Calculated properties

| Compound | Space group | Functional | Remark | Result |
|---|---|---|---|---|
| LaRu2Zn | P63/mmc | GGA-PBEsol | - | average DOS within approximately ±0.4 eV of the Fermi level 1.077 states/eV per atom |
| hexagonal SnSi4C7 | #174 | MACE-MPA-0 (machine-learned potential) | doubtful: it includes the strain energy of another functional's geometry | ΔHf 0.61 eV/atom |